We ran r2SCAN+rVV10 on the reaction O-H* + Ta(NMe2)5 → O-Ta(NMe2)4* + HNMe2 (Ta(NMe2)5 = pentakis(dimethylamido)tantalum) at a full inhibitor layer of (dimethylamino)trimethylsilane (bound by SiMe3(NMe2) + H* → SiC3H9* + C2H7N; 0.7 per nm²) on SiOCH model surface of methylated a-SiO2 (2.8 Si-CH3/nm², 1.4 OH/nm²) (1.45 nm² cell) (remark: one patch of a glass that a learned potential made; the slab may have a lower form) and found that its partial charge of the reacting O atom at the transition state from Bader analysis is -1.54 e, its partial charge of the reacting H atom at the transition state from Bader analysis is 0.58 e, its partial charge of the reacting Ta atom at the transition state from Bader analysis is 2.65 e and its partial charge of the reacting N atom at the transition state from Bader analysis is -1.22 e.